Computed values

At the MACE-MPA-0 (machine-learned potential) level, tetragonal Ti₂FeIr₂PtAl₂ (#115) shows an elastic constant C44 of 108.5 GPa, a Poisson's ratio (Hill average) of 0.327, a longitudinal speed of sound in a polycrystal of 5.368 km/s, a transverse speed of sound in a polycrystal of 2.721 km/s and an elastic Debye temperature of 375.1 K.
At the DFT-PBEsol level, hexagonal AuGa intermetallic (#187) shows an elastic constant C44 of 48.38 GPa.
At the PET-OMat-S (machine-learned potential) level, trigonal CoNi₃Cu₈ intermetallic (#164) shows an elastic constant C44 of 53.51 GPa, a highest zone-centre vibration of the computed cell of 268.5 cm⁻¹, an energy of mixing from NiCu2 and CoCu2 in the P-3m1 structure of 11.59 meV/atom, a Poisson's ratio (Hill average) of 0.321, a longitudinal speed of sound in a polycrystal of 5.242 km/s and a transverse speed of sound in a polycrystal of 2.694 km/s.
According to PET-MAD-S 1.6 (machine-learned potential), CaPtN (P4/mmm) has an elastic constant C44 of 27.47 GPa, a Poisson's ratio (Hill average) of 0.288, a longitudinal speed of sound in a polycrystal of 4.654 km/s, a transverse speed of sound in a polycrystal of 2.539 km/s and an elastic Debye temperature of 330.0 K.
At the Stillinger-Weber (force field) level, Cd3ZnTe4 (P3m1) shows an elastic constant C44 of 17.01 GPa, a Poisson's ratio (Hill average) of 0.309, a longitudinal speed of sound in a polycrystal of 3.520 km/s, a transverse speed of sound in a polycrystal of 1.851 km/s and an elastic Debye temperature of 193.2 K.
According to SevenNet-0 (machine-learned potential), ZnB2GeO6 (R-3) has an elastic constant C44 of 38.97 GPa, a Poisson's ratio (Hill average) of 0.304, a longitudinal speed of sound in a polycrystal of 7.209 km/s, a transverse speed of sound in a polycrystal of 3.825 km/s and an elastic Debye temperature of 608.9 K.
According to PET-OMAD-S (machine-learned potential), tetragonal sodium beryllium phosphide NaBeP (#129) has an elastic constant C44 of 35.14 GPa, a Poisson's ratio (Hill average) of 0.215, a longitudinal speed of sound in a polycrystal of 6.704 km/s, a transverse speed of sound in a polycrystal of 4.042 km/s and an elastic Debye temperature of 532.9 K.
According to MACE-MPA-0+D3(BJ) (machine-learned potential), NaFeO6Cl (P312) (remark: doubtful: it relaxed to a cell whose proportions differ from the given one's by over 8%) has an elastic constant C44 of 21.65 GPa, a Poisson's ratio (Hill average) of 0.298, a longitudinal speed of sound in a polycrystal of 5.436 km/s, a transverse speed of sound in a polycrystal of 2.916 km/s and an elastic Debye temperature of 425.9 K.
According to PET-OMAD-S (machine-learned potential), LaAl2Si2 (P-3m1) has an elastic constant C44 of 43.98 GPa, a Poisson's ratio (Hill average) of 0.362, a longitudinal speed of sound in a polycrystal of 5.168 km/s, a transverse speed of sound in a polycrystal of 2.406 km/s and an elastic Debye temperature of 292.4 K.
At the DFT-PBEsol level, trigonal RbMgAsBr₆ (#149) shows an elastic constant C44 of 5.72 GPa, a highest zone-centre vibration of the computed cell of 268.1 cm⁻¹, a Poisson's ratio (Hill average) of 0.312, a longitudinal speed of sound in a polycrystal of 2.525 km/s, a transverse speed of sound in a polycrystal of 1.319 km/s and an elastic Debye temperature of 135.0 K.
At the DFT-PBEsol level, cubic MgHfRuRh intermetallic (#216) shows an elastic constant C44 of 80.30 GPa, a Drude plasma energy (mean over directions) of 5.566 eV, a resistivity times mean free path, ρλ (mean over directions) of 9.367 10⁻¹⁶ Ω m², a Poisson's ratio (Hill average) of 0.298, a longitudinal speed of sound in a polycrystal of 5.093 km/s and a transverse speed of sound in a polycrystal of 2.731 km/s.
At the MACE-MPA-0 (machine-learned potential) level, hexagonal ScHf₃Ta₂ intermetallic (#189) (remark: doubtful: the cell is unstable against strain in DFT) shows an elastic constant C44 of 38.23 GPa, a Poisson's ratio (Hill average) of 0.383, a longitudinal speed of sound in a polycrystal of 3.625 km/s, a transverse speed of sound in a polycrystal of 1.576 km/s and an elastic Debye temperature of 192.4 K.
According to MACE-MPA-0 (machine-learned potential), trigonal hafnium vanadium aluminum carbide Hf₃VAl₂C₂ (#156) has an elastic constant C44 of 91.74 GPa, a Poisson's ratio (Hill average) of 0.244, a longitudinal speed of sound in a polycrystal of 5.468 km/s, a transverse speed of sound in a polycrystal of 3.183 km/s and an elastic Debye temperature of 421.8 K.
At the PET-OMat-S (machine-learned potential) level, trigonal Cd₅HgSTe₅ (#156) shows an elastic constant C44 of 11.85 GPa, a Poisson's ratio (Hill average) of 0.333, a longitudinal speed of sound in a polycrystal of 3.069 km/s, a transverse speed of sound in a polycrystal of 1.536 km/s and an elastic Debye temperature of 157.3 K.
At the SevenNet-l3i5 (machine-learned potential) level, trigonal Rb₆OTe₂ (#164) shows an elastic constant C44 of 5.84 GPa, a Poisson's ratio (Hill average) of 0.311, a longitudinal speed of sound in a polycrystal of 2.603 km/s, a transverse speed of sound in a polycrystal of 1.362 km/s and an elastic Debye temperature of 134.4 K.
According to MACE-MPA-0 (machine-learned potential), tetragonal Ru₂Ga₃ intermetallic (#139) has an elastic constant C44 of 66.19 GPa, a Poisson's ratio (Hill average) of 0.319, a longitudinal speed of sound in a polycrystal of 5.322 km/s, a transverse speed of sound in a polycrystal of 2.747 km/s and an elastic Debye temperature of 377.6 K.
At the GAM level, trigonal Hg₂Cd₄SeTe₅ (#156) shows an elastic constant C44 of 10.57 GPa, a Poisson's ratio (Hill average) of 0.318, a longitudinal speed of sound in a polycrystal of 2.800 km/s, a transverse speed of sound in a polycrystal of 1.445 km/s and an elastic Debye temperature of 143.7 K.
According to DFT-PBEsol, rhombohedral In₆NP₄As (#146) has an elastic constant C44 of 25.93 GPa, a Poisson's ratio (Hill average) of 0.307, a Vickers hardness (empirical estimate) of 4.679 GPa, a longitudinal speed of sound in a polycrystal of 4.602 km/s, a transverse speed of sound in a polycrystal of 2.429 km/s and an elastic Debye temperature of 281.2 K.
At the PET-OMat-S (machine-learned potential) level, tetragonal In₂AlP₂As (#119) shows an elastic constant C44 of 42.45 GPa, a Poisson's ratio (Hill average) of 0.275, a Vickers hardness (empirical estimate) of 4.948 GPa, a longitudinal speed of sound in a polycrystal of 4.957 km/s, a transverse speed of sound in a polycrystal of 2.760 km/s and an elastic Debye temperature of 311.6 K.
According to DFT-PBEsol, trigonal InGa₃P₃Sb (#156) has an elastic constant C44 of 30.61 GPa, a Poisson's ratio (Hill average) of 0.273, a Vickers hardness (empirical estimate) of 5.416 GPa, a longitudinal speed of sound in a polycrystal of 4.906 km/s, a transverse speed of sound in a polycrystal of 2.742 km/s and an elastic Debye temperature of 317.6 K.
At the DFT-PBEsol level, tetragonal TaNbW₆ intermetallic (#123) shows an elastic constant C44 of 119.4 GPa, a Poisson's ratio (Hill average) of 0.307, a longitudinal speed of sound in a polycrystal of 5.104 km/s, a transverse speed of sound in a polycrystal of 2.692 km/s and an elastic Debye temperature of 355.3 K.
At the SevenNet-0 (machine-learned potential) level, tetragonal strontium calcium ruthenium selenide Sr₂CaRuSe₆ (#87) shows an elastic constant C44 of 11.79 GPa, a Poisson's ratio (Hill average) of 0.376, a longitudinal speed of sound in a polycrystal of 3.705 km/s, a transverse speed of sound in a polycrystal of 1.653 km/s and an elastic Debye temperature of 186.4 K.
According to PET-OMAD-S+D3(BJ) (machine-learned potential), HfZr2S2Se4 (P3m1) has an elastic constant C44 of 23.36 GPa and a Poisson's ratio (Hill average) of 0.215.
At the PET-OMat-S (machine-learned potential) level, rhombohedral NiCuAl₂ intermetallic (#160) shows an elastic constant C44 of 57.74 GPa, a Poisson's ratio (Hill average) of 0.306, a longitudinal speed of sound in a polycrystal of 5.885 km/s, a transverse speed of sound in a polycrystal of 3.108 km/s and an elastic Debye temperature of 439.6 K.
At the vdW-DF-cx level, cubic tin silicide Sn₃Si₅ (#215) shows an elastic constant C44 of 49.21 GPa, a Poisson's ratio (Hill average) of 0.253, a Vickers hardness (empirical estimate) of 6.002 GPa, a longitudinal speed of sound in a polycrystal of 5.441 km/s, a transverse speed of sound in a polycrystal of 3.127 km/s and an elastic Debye temperature of 352.0 K.
At the PET-OMat-S (machine-learned potential) level, Sc2RuMg2 (I4/mmm) shows an elastic constant C44 of 45.49 GPa, a Poisson's ratio (Hill average) of 0.253, a longitudinal speed of sound in a polycrystal of 5.228 km/s, a transverse speed of sound in a polycrystal of 3.005 km/s and an elastic Debye temperature of 360.8 K.
According to PET-MAD-S 1.6 (machine-learned potential), TaRh5 (P-62m) has an elastic constant C44 of 100.2 GPa, a Poisson's ratio (Hill average) of 0.303, a longitudinal speed of sound in a polycrystal of 5.441 km/s, a transverse speed of sound in a polycrystal of 2.894 km/s and an elastic Debye temperature of 397.1 K.
According to PET-OMat-S (machine-learned potential), tetragonal lanthanum gold antimonide La₂AuSb (#123) has an elastic constant C44 of 20.81 GPa, a Poisson's ratio (Hill average) of 0.364, a longitudinal speed of sound in a polycrystal of 3.074 km/s, a transverse speed of sound in a polycrystal of 1.420 km/s and an elastic Debye temperature of 155.0 K.
According to PET-MAD-S 1.6 (machine-learned potential), La2SiO5 (I41/amd) has an elastic constant C44 of 53.20 GPa, a Poisson's ratio (Hill average) of 0.329, a longitudinal speed of sound in a polycrystal of 6.326 km/s, a transverse speed of sound in a polycrystal of 3.195 km/s and an elastic Debye temperature of 414.1 K.
At the MACE-MPA-0 (machine-learned potential) level, hexagonal niobium cobalt phosphide NbCoP (#189) shows an elastic constant C44 of 136.4 GPa, a Poisson's ratio (Hill average) of 0.324, a longitudinal speed of sound in a polycrystal of 7.454 km/s, a transverse speed of sound in a polycrystal of 3.801 km/s and an elastic Debye temperature of 542.4 K.
According to PET-OMat-S (machine-learned potential), tetragonal vanadium telluride V₂Te (#139) has an elastic constant C44 of 30.63 GPa, a Poisson's ratio (Hill average) of 0.341, a longitudinal speed of sound in a polycrystal of 4.696 km/s, a transverse speed of sound in a polycrystal of 2.308 km/s and an elastic Debye temperature of 304.4 K.
According to PET-OMat-S (machine-learned potential), rhombohedral InSbSnS (#160) has an elastic constant C44 of 14.86 GPa, a Poisson's ratio (Hill average) of 0.295, a longitudinal speed of sound in a polycrystal of 2.891 km/s, a transverse speed of sound in a polycrystal of 1.559 km/s and an elastic Debye temperature of 163.3 K.